Computed values

When an O atom (bonded to 2 In and 2 Ga; 3.92 Å from the defect) at interstitial H (charge +1; as a hydroxyl; nearest metals In at 2.4 Å, Ga at 2.6 Å, In at 2.7 Å, In at 2.9 Å and Ga at 3.2 Å) in non-crystalline In-Ga oxide of metal composition In:Ga = 3:1 is calculated with HSE06 on r²SCAN geometries (remark: such values missed their lab check; a learned potential made the glass), the ¹⁷O quadrupolar coupling constant C_Q is 3.12 MHz.
When a top In atom (originally bonded to 5 O) carrying 1 OiPr (the surface has 1 H on its O atoms) on clean (111) surface of bixbyite In$_{2}$O$_{3}$ (in-plane supercell area: 1.78 nm2) is calculated with r²SCAN+rVV10 (remark: a state may be metastable), the Bader partial charge on the indium atom is 1.95 e, the total net charge on the ligands (Bader) is -0.67 e, the displacement of the In atom away from the surface is 0.15 angstrom, the minimum In-surface bond length is 2.13 angstrom and the number of unbroken bonds between the In atom and the surface is 5.
When the gas-phase ion-pair formation e⁻ + RhH(chd) → RhH⁻ + chd⁺ + e⁻ (chd: 1,3-cyclohexadiene) is calculated with PBE0-D3(BJ)//ωB97X-D3(BJ) (remark: not checked against measurements; the double hybrid and the other functionals disagree), the reaction threshold energy from thermochemistry at 0 K is 9.07 eV.
When SiC (P63mc) (4H polytype, in tension along [10-11], other stresses relaxed) is calculated with r2SCAN, the transverse strain along [$\bar{1}$2$\bar{1}$0] at 15% tensile strain is -0.4 %, the transverse strain along [$\bar{1}$2$\bar{1}$0] at 17.5% tensile strain is -0.4 %, the transverse strain along [$\bar{1}$2$\bar{1}$0] at 19.1% tensile strain is -0.4 % and the transverse strain along [$\bar{1}$2$\bar{1}$0] at 20% tensile strain is -0.4 %.
We ran r2SCAN on slip by 1/6[11-2] on (111) in Si (Fd-3m) (in the glide set, under 3% compressive strain along the plane's normal, counting the work against that constant stress) (remark: not checked against measurements) and found that its unstable SFE with out-of-plane relaxation only is 2063 mJ/m², its fractional slip displacement at the energy maximum, relaxed only along the plane normal is 0.5, its peak restoring shear stress from the GSFE curve, normal-only relaxation is 30.80 GPa and its γ-surface energy at the full slip vector, atoms relaxed only perpendicular to the slip plane is 86.5 mJ/m².
When the gas-phase ligand exchange NbF5 + BCl3 → NbClF4 + BCl2F is calculated with PBE0-D3(BJ)//ωB97X-D3(BJ) (remark: not checked against measurements), the Δ‡H at 298 K (singlet PES, referenced to separated reactants) is 1.7 kJ mol⁻¹.
When the $\mathrm{Si_{i}}$ defect in zinc-blende SiGe (an ordered alloy, charge +1, spin 1/2, about C1 symmetry, nucleus: Si with 1 Si at 2.34 Å and 3 Ge at 2.40 to 2.41 Å, 3.39 Å from the atom with the most spin) is calculated with DD-PBE0 on HSE06 geometries (remark: this charge is never the stable one; sensitive to the k-mesh; the isotropic part lacks core polarization), the isotropic hyperfine constant a(²⁹Si) is -28.7 MHz and the axial component b of the ²⁹Si hyperfine tensor (A∥ = a + 2b) is -1.27 MHz.
We ran HSE06 on the $\mathrm{N_{Ga}}$ defect in GaN (energetically preferred configuration in each charge state) (remark: not checked against measurements) and found that its ε(+2/+1) − E$_{VBM}$ at ΔV/V = -1.5% (hydrostatic) is 0.928 eV, its ε(+2/+1) − E$_{VBM}$ at ΔV/V = +1.5% (hydrostatic) is 1.213 eV, its ε(+2/+1) − E$_{VBM}$ at -2% biaxial (001) strain is 0.242 eV, its ε(+2/+1) − E$_{VBM}$ for the lowest-energy orientation under [100] uniaxial stress at -1% strain is 0.997 eV and its ε(+2/+1) − E$_{VBM}$ for the lowest-energy orientation under [100] uniaxial stress at +1% strain is 1.249 eV.
We ran HSE06 on r²SCAN geometries on an O atom (neighbours Ga at 1.86 Å (which has 4 O), Zn at 1.99 Å (4 O), In at 2.34 Å (6 O), In at 2.44 Å (5 O); 2.9 Å from the defect) at an O vacancy holding one H (charge -1; as H on metal; the missing O was bonded to 2 In and 1 Zn; nearest metals Zn at 1.8 Å, In at 2.3 Å, In at 2.3 Å, Ga at 3.2 Å and Ga at 3.7 Å) in low-density a-InGaZnO$_{4}$ (ρ = 4.75 g/cm³) (remark: such values missed their lab check; a learned potential made the glass; metals trap two of the electrons, and in HSE06 such forms are almost never as stable as charge +1) and found that its ¹⁷O quadrupolar coupling constant C_Q is -3.74 MHz and its asymmetry parameter η of the electric field gradient tensor is 0.52.
When the Σ3 [1$\bar{1}$0] (22$\bar{1}$)/(001) asymmetrical tilt grain boundary in diamond-structure germanium is calculated with r2SCAN (remark: from thin grains and few k-points, so it can be tenths of an eV off; the two grains' band edges are offset, which narrows the gap), the highest filled level measured from the bulk valence band maximum is -0.07 eV and the lowest empty level referenced to the bulk CBM is -0.31 eV.
We ran RPBE//rev-vdW-DF2 on MoF4 adsorbed on Si-terminated Mo3Si(110) (remark: the same calculation in rev-vdW-DF2 missed its lab check; a bond is so stretched that an adsorbate may be little more than its pieces) and found that its adsorbate binding energy (negative = attractive) is -2.08 eV and its formation energy E$_{f}$ with respect to solid molybdenum and gaseous HF and H$_{2}$ is -2.11 eV.
When the ligand redistribution NbF5(g) + AlCl3(g) → NbClF4(g) + AlCl2F(g) is calculated with collision-limit rate theory on PW6B95-D3(BJ)//ωB97X-D3(BJ) (remark: not checked against measurements; no saddle was found, and the real rate may be far lower; the pair may be trapped as a complex), the log10 of an upper limit on the rate constant (cm³ molecule⁻¹ s⁻¹) at 100 °C in the high-pressure limit is -9.7, the log10 of an upper limit on the rate constant (cm³ molecule⁻¹ s⁻¹) at 200 °C in the high-pressure limit is -9.6, the log10 of an upper limit on the rate constant (cm³ molecule⁻¹ s⁻¹) at 300 °C in the high-pressure limit is -9.6 and the log10 of an upper limit on the rate constant (cm³ molecule⁻¹ s⁻¹) at 400 °C in the high-pressure limit is -9.6.
When wz-AlN:Mg,Ti with 16.7% Mg and 16.7% Ti as percentages of all cation sites ((0001) film, +1% epitaxial strain, one Al$_{32}$Mg$_{8}$Ti$_{8}$N$_{48}$ SQS supercell, single-domain state) is calculated with r²SCAN+rVV10 (remark: not checked against measurements), the piezoelectric modulus e$_{33}$ is 2.23 C/m², the piezoelectric modulus e$_{31}$ is -0.55 C/m², the piezoelectric modulus e$_{15}$ is -0.16 C/m² and the thin-film piezoelectric stress constant e31,f (clamped) is -1.73 C/m².
We ran r²SCAN+rVV10 on the reaction O-[C6H11]* + Hf(NMe2)4 → O-Hf(NMe2)3* + [C6H11]NMe2 (Hf(NMe2)4 = tetrakis(dimethylamido)hafnium) at a full inhibitor layer of 3-hexyne (bound by hexyne + H* → C6H11*; 2.5 per nm²), less one molecule per cell, on a-HfO$_{2}$ (6.7 OH/nm²) (1.19 nm² periodic slab model) (remark: not checked against measurements; an unconfirmed saddle; one patch of a glass that a learned potential made) and found that its apparent barrier (transition state vs. separated reactants) is 0.06 eV and its energy barrier with respect to the adsorbed state is 1.09 eV.
We ran rev-vdW-DF2 on CH$_{3}$C(O)NCH$_{2}$* + O* -> CH$_{3}$C(O)NCH* + OH* on Ru (10$\bar{1}$5) (remark: not checked against measurements) and found that its reaction energy for separately adsorbed reactants and products is 0.38 eV.
We ran DD-PBE0 on HSE06 geometries on a vacancy of Ge next to interstitial H in rutile GeO2 (P42/mnm) (charge -2, spin 1/2, about Cs symmetry, nucleus: H with 1 O at 0.98 Å, part of the defect, 2.95 Å from the atom with the most spin) and found that its A$_{iso}$(¹H) is 0.02 MHz, its T(¹H) (A∥ = A$_{iso}$ + 2T) is 2.48 MHz and its Voronoi spin population of the atom is 0.000 electrons.
We ran ωB97X-D3(BJ) on gaseous SiF2(NEtMe)⁺ (singlet, cation of: (ethylmethylamido)difluorosilicon) and found that its E$_{ZPE}$ is 3.253 eV.
When a C atom (in C3H6O; bonded to 3 H and C; one of 2 alike) of reacted acetone (turned into C4H9O (with CH3 from the slab, on Si)) on α-cristobalite SiO2(101) with 2.4 OSiMe3 and 2.4 OH per nm² (coverage 0.61 per nm²) is calculated with HSE06 ΔSCF on r²SCAN+rVV10 geometries (remark: not checked against measurements; one of several forms of this termination; other products may be lower), the core-level C 1s binding-energy shift (relative to C bonded to 3 H and C in gaseous acetone) is -1.99 eV.
We ran RPBE ΔSCF on r²SCAN+rVV10 geometries on an F atom (bonded to Al, and to Cu of the surface; one of 2 alike) of intact adsorbed AlF3 on clean Cu(111) (adsorbed at a surface density of 1.14 × 10¹⁴ per cm²) (remark: its lab check passed, but had no case like this) and found that its F 1s BE (vs. E$_{F}$, one-point calibration to experiment) is 684.19 eV.
We ran PBEsol ΔSCF on r²SCAN geometries on interstitial As in zinc-blende GaAs (F-43m) (charge +1, atom: As with 1 Ga at 2.30 Å and 2 As at 2.43 Å, part of the defect) (remark: such values missed their lab check; one k-point can split like atoms by about 0.3 eV) and found that its As 3d core-electron binding energy shift (ΔCEBE) relative to the pristine lattice is 0.32 eV.
When gaseous GeEt4 (name: tetraethylgermane) is calculated with PBE0-D3(BJ)//ωB97X-D3(BJ) (remark: not checked against measurements), the vertical IE is 8.96 eV and the ionization energy (adiabatic) is 8.16 eV.
When *SiH$_{2}$Cl$_{2}$ → *SiHCl$_{2}$ + *H on NbSi$_{2}$(10$\bar{1}$2) (Si-terminated) is calculated with r²SCAN+rVV10//rev-vdW-DF2 (remark: the same calculation in rev-vdW-DF2 missed its lab check), the barrier height from the adsorbed reactant to the transition state is 0.03 eV and the E$_{TS}$ relative to the gas-phase reactant is -0.90 eV.
When Sb in place of one Ni atom 2.1 Å below the Al/Ni-terminated NiAl(110) surface is calculated with BEEF-vdW on rescaled rev-vdW-DF2 geometries (remark: the same calculation in rev-vdW-DF2 missed its lab check on pure metals; metastable, as a structure with a displaced host atom lies over 1 eV lower), the substitution energy of Sb for Ni (Sb referenced to gas-phase SbH$_{3}$ minus 3/2 H$_{2}$, Ni to ferromagnetic bulk Ni) is 1.89 eV and the E$_{seg}$ (vs. equivalent site 4.2 Å deep, negative when this site is preferred) is -0.85 eV.
When the gas-phase dissociation TiMeCl2⁻ → TiMeCl + Cl⁻ is calculated with ωB97M-V//ωB97X-D3(BJ) (remark: not checked against measurements), the ΔE$_{diss}$(0 K) is 2.75 eV.
When B diffusing interstitially in cubic RuSi (Pm$\bar{3}$m, No. 221) is calculated with r²SCAN+rVV10 on rescaled r²SCAN geometries (remark: not checked against measurements), the migration energy for three-dimensional diffusion excluding zero-point energy is 1.65 eV and the ZPE-corrected 3D migration barrier (ZPE from r2SCAN) is 1.61 eV.
We ran r2SCAN on nitrogen incorporated in place of oxygen in an amorphous In-Zn-O network (In-to-Zn ratio of 5 to 1) (in the 0 charge state, where nitrogen bonds to indium atoms at 2.10, 2.16 and 2.18 Å) (remark: a learned potential made the glass) and found that its Bader charge of that N is -1.10 e.
When the reaction AlH3Cl* + IrCl2* → AlH2Cl* + IrHCl2* on Ir(111) is calculated with r²SCAN+rVV10//rev-vdW-DF2 (remark: this method puts whole depositions too far uphill; a bond is so stretched that an adsorbate may be little more than its pieces), the reaction energy for separately adsorbed reactants and products is -0.08 eV.
We ran r²SCAN+rVV10 on AlMeCl2 adsorbed on bare monoclinic ZrO2(-111) (not dissociated, surface concentration 0.75E14 cm-2) and found that its Bader charge on the adsorbate (net, positive for electron loss) is 0.09 e and its VL shift upon adsorption is 0.40 eV.
When a Ta atom (bonded to 5 Cl, and to O of the surface) of intact adsorbed TaCl5 on amorphous Al$_{2}$O$_{3}$ with 7.2 F atoms/nm² (adsorbed at a surface density of 0.90 × 10¹⁴ per cm²) is calculated with r²SCAN+rVV10 (remark: one small patch, and a learned potential made the glass; the surface is metastable, as it has a lower form; a bond of the surface opens), the d$_{min}$(Ta–Cl) is 2.25 angstrom, the maximum Ta–Cl bond length is 2.72 angstrom, the length of the Ta-O bond to the substrate is 1.86 angstrom and the vertical offset Δz from the highest non-H atom of the pre-adsorption surface is 1.2 angstrom.
When the aqueous cleavage of the Ti-O bond of Ti(OH)3-OTi(OH)3 (a cluster model of TiO2) by Cl⁻ (3 further explicit waters, etchant at 1 mol/L, a path on which the metal first binds the new group) is calculated with ωB97M-V/C-PCM//B3LYP-D4 (remark: this method missed its lab check; the change with temperature is unreliable; the metal has fewer neighbors than in many solids, so may react far more easily than its film; the metal may hold too few waters; ωB97M-V's barriers on metals are below measured ones; forms with a further bridge, which can be much lower, were left out), the per-bond log10 TST rate (rate in s⁻¹) for 1 M etchant at T = 80 °C is 1.8.
We ran r2SCAN on a Si DB backed by three Si atoms near the Si(001)/HfSiO$_{4}$ interface (0.5 Å into the Si from interface 2, the lower (001) face of Si against HfSiO4, total charge +1, reaction: Si-H + H on an anion → bare Si + H2) (remark: one path at one site in one model; the H2 is bound to the site; the reactants have a lower arrangement; the same calculation in HSE06 missed its lab check) and found that its IS energy vs. isolated DB⁰ + H$_{2}$(g) + h⁺ at the Si VBM is -0.95 eV.
We ran r²SCAN+rVV10 on the reaction CH3* + H* → CH4(g) (recombinative desorption) at two neighbouring top atoms (Sc-CH3 and Ga-H) on H/GaN(0001), with the reaction site excluded from the H coverage (3/4 ML H, 1.05 nm² supercell) (remark: this method missed its lab check on barriers) and found that its ΔE‡ is 1.35 eV.